Simulation summary

rock-salt MgO, V$_\text{Mg}$–V$_\text{O}$ center, charge -1, spin 1/2, about C4v symmetry, nucleus: O with 6 Mg at 2.09 to 2.11 Å, 6.33 Å from the atom with the most spin, mean of 4 alike; HSE06; isotropic ¹⁷O hyperfine coupling a: -1.29 MHz; axial ¹⁷O hyperfine coupling b (A∥ = a + 2b): -0.12 MHz; quadrupole coupling eQVzz/h of ¹⁷O: 0.10 MHz; net spin on the atom (in its Voronoi cell): 0.001 electrons